Simulation summary

DFT-r2SCAN run on Tl₂FeIF₄ (P4/mmm) (remark: or more) finished: heaviest principal electron mass = 50 m_e, hole effective mass in the heaviest direction = 50 m_e
DFT-HSE06 run on LuTiNbO₆ (R3) finished: high-frequency dielectric constant = 4.66, lowest optical phonon frequency at Γ = 148 cm-1, max. Gamma-point phonon frequency (incl. LO/TO splitting) = 896 cm-1
r2SCAN+rVV10 run on Ba₂ZrSe₄ (I4/mmm) finished: E_form = -2.05 eV atom⁻¹
r2SCAN+rVV10 run on NaLi3I4 (P3m1) finished: E_form = -1.37 eV atom⁻¹
r2SCAN+rVV10 with independent particles and r2SCAN+rVV10's gap, where absorption reaches 1 per μm run on Mg₃AsP (R-3) finished: threshold energy hν for an absorption coefficient of 1 per micron = 2.10 eV
DFT-PBEsol run on K₂BaMgPt (P4/nmm) finished: net spin moment = 0.00 μB per atom
DFT-r2SCAN run on TiMoH₃ (Cmme) finished: highest zone-centre vibrational wavenumber excluding the longitudinal-optical (LO) shift = 1543 cm-1, minimum optical vibrational frequency = 117 cm-1, frequency ω for in-phase motion of hydrogen and its periodic copies = 1331 cm-1
DFT-PBE run on RhBe (Pm-3m) finished: volume = 10.7 Å^3/atom
r2SCAN+rVV10 run on Nb₆PdPt (Pm-3) finished: α_sol (flat surface) = 32 %, −Re(ε)/Im(ε) at a wavelength of 633 nm = 0.17, optical reflectance for 633 nm light = 65 %, daylight transmittance at a film thickness of 10 nm = 11 %, reflectance contrast between polarisations at 633 nm = 0 points, average interband ε2 from 800 to 2500 nm = 72.4
r2SCAN, harmonic run on Cu₂HgSnS₄ (I-42m), element: Cu finished: lowest zone-center optical phonon frequency from r2SCAN (imaginary modes shown as negative) = 45 cm-1, highest zone-centre mode frequency from r²SCAN, neglecting LO–TO splitting = 343 cm-1, r2SCAN frequency of the softest cell-doubling mode (imaginary shown as negative) = 32 cm-1, softest unstable phonon frequency calculated with the r2SCAN functional (negative, or 0 if there is none) = 0 cm-1, phonon cutoff frequency from r2SCAN = 351 cm-1, average phonon frequency (r2SCAN) = 178 cm-1
r2SCAN+rVV10, for the best-conducting or the mean polarisation run on Hg₅O (P-3m1) finished: lowest plasmon energy for the electric field along the most conductive direction or averaged over directions = 6.81 eV
DFT-PBEsol run on Th2NiC2 (I4/mmm) finished: resistivity of a square wire of width 8 nm at 300 K = 45.8 uOhm cm
DFT-r2SCAN run on MgPd₄InAl (P4/mmm) finished: crystallographic density Dx = 8.56 g/cm^3, cohesive energy = 4.08 eV atom⁻¹, density of states at the Fermi level = 0.308 per eV per atom
DFT-r2SCAN run on LaB₆ (Pm-3m) finished: lowest optical phonon frequency at Γ = 191 cm-1, highest zone-centre vibrational wavenumber excluding the longitudinal-optical (LO) shift = 1256 cm-1 [experimental value: highest zone-centre phonon 1258 cm⁻¹ (single crystal, A1g mode, highest of the Raman-active modes, Raman scattering)]
r2SCAN, of the electrons alone run on CaZr(BO₃)₂ (R-3) finished: birefringence = 0.135, refractive index n = 1.817
r2SCAN, of the electrons alone, at long wavelengths run on Sc₂Mo₃O₁₂ (Ia-3d) finished: refractive index n = 1.825, birefringence = 0.000
optB86b-vdW run on SrHF (F-43m) finished: net spin moment = 0.00 μB per atom
DFT-PBEsol run on YNiSi (P-6m2), wavelength: 633, thickness: 10 finished: colour coordinate b* = 20, C*ab = 21, α_sol (flat surface) = 40 %, daylight transmittance at a film thickness of 10 nm = 41 %, hyperbolic bandwidth = 0.00 eV, reflectance contrast between polarisations at 633 nm = 3 points
r2SCAN+rVV10 run on KBa₂Cu₃P₃ (P-6m2) finished: volume = 22.8 Å^3/atom
DFT-r2SCAN run on ThRuGa (P-62m) finished: volume = 20.1 Å^3/atom
HSE06+D3 run on wurtzite GeSi (P63mc) finished: volume = 20.7 Å^3/atom
r2SCAN+D4 run on BiBr₃ (P2₁/c) finished: crystallographic density Dx = 5.70 g/cm^3, signed distance to the hull of all other phases (positive above) = 24 meV atom⁻¹ [experimental value: density 5720 kg/m³ (298 K)]
DFT-r2SCAN run on KFeSe₂ (C2/m) finished: largest atom-resolved magnetic moment = 3.33 μB, volume magnetization μ0M = 0.00 T, energy gain of the FM state over the most stable alternative spin configuration = -508 meV per magnetic atom [experimental value: KFeSe2 (C2/c): ordered moment 3 μB (for Fe, moment perpendicular to chain)]
DFT-r2SCAN run on NaAu₄Al₄ (I422) finished: net spin moment = 0.00 μB per atom
DFT-r2SCAN run on KSrBi₂O₆ (I-42m) finished: net spin moment = 0.00 μB per atom
DFT-r2SCAN run on BiCdO₂Cl (P2₁/m) finished: net spin moment = 0.00 μB per atom
r2SCAN+rVV10 run on BiGaSe₃ (C2/m) finished: net spin moment = 0.00 μB per atom
DFT-r2SCAN run on DyAuIn (P-62m) finished: E_form = -0.87 eV atom⁻¹
r2SCAN, averaged at 300 K run on PbAl₂S₄ (Cccm) finished: mean hole effective mass mh* = 1.13 m_e
r2SCAN+D4 run on NbI₃ (P6₃/mcm) finished: crystallographic density Dx = 5.23 g/cm^3, signed distance to the hull of all other phases (positive above) = 33 meV atom⁻¹
DFT-r2SCAN run on RbNa₂BN₂ (Immm) finished: crystallographic density Dx = 2.93 g/cm^3, signed distance to the hull of all other phases (positive above) = 149 meV atom⁻¹, cohesive energy = 3.61 eV atom⁻¹
Boltzmann equation in r2SCAN+U run on ScAlMoO₆ (P312), temperature: 300 finished: average lattice thermal conductivity at 300 K (r2SCAN+U) = 5.08 W/(m·K), minimum over directions of the lattice thermal conductivity κl at 300 K from Boltzmann transport using r2SCAN with a Hubbard U correction = 4.66 W/(m·K), r2SCAN+U Boltzmann-transport phonon thermal conductivity anisotropy factor (highest/lowest direction) at T = 300 K = 1.14, average frequency-normalised phonon broadening at 300 K at the r2SCAN+U level = 3.3 %, relative contribution of phonon coherences to the lattice thermal conductivity at 300 K (BTE, r2SCAN+U) = 9 %